First-principles data

Crystal & Case & Functional & Remark & Momentum-transfer cross section at 100 eV [Å²] & Momentum-transfer cross section at 300 eV [Å²] & Momentum-transfer cross section at 1000 eV [Å²] & Momentum-transfer cross section at 3000 eV [Å²] \\
\hline
isolated neutral H–Bi diatomic system & lowest electronic state found, classical scattering by the repulsive part of the potential, by centre-of-mass energy & scalar-relativistic r2SCAN & not checked against measurements & 1.34 & 0.648 & 0.250 & 0.0907 \\